First-principles data

compound & case & functional & remark & isotropic ¹¹⁵In hyperfine coupling [MHz] & principal ¹¹⁵In hyperfine value (smallest in size) [MHz] & principal ¹¹⁵In hyperfine value (middle in size) [MHz] & principal ¹¹⁵In hyperfine value (largest in size) [MHz] \\
\hline
underdense amorphous InGaZnO$_{4}$ of density 4.75 g/cm³ & In atom (neighbours O at 2.04, 2.09, 2.13, 2.19 and 2.22 Å; nearest metal Ga at 2.95 Å; 4.76 Å from the defect) at an O vacancy (charge +1; the missing O was bonded to 3 In; nearest metals In at 2.2 Å, In at 2.3 Å, In at 3.0 Å, Zn at 3.2 Å and In at 3.7 Å) & LAK on r2SCAN geometries & not checked against measurements; a learned potential made the glass; the isotropic part lacks core polarization; this form is never the stable one in HSE06 & 176 & 173 & 173 & 181 \\